{"compound": "1H-MoTe2 monolayer, free-standing, with one top-side Te point vacancy and one Cs atom", "system": "where it lands from above, in a periodic sheet of 62 atoms", "method": "HSE06+rVV10 on r2SCAN+rVV10 geometries", "highest filled level relative to the vacuum (on the atom's side) [eV]": -4.51, "lowest empty level relative to the vacuum (on the atom's side) [eV]": -3.30}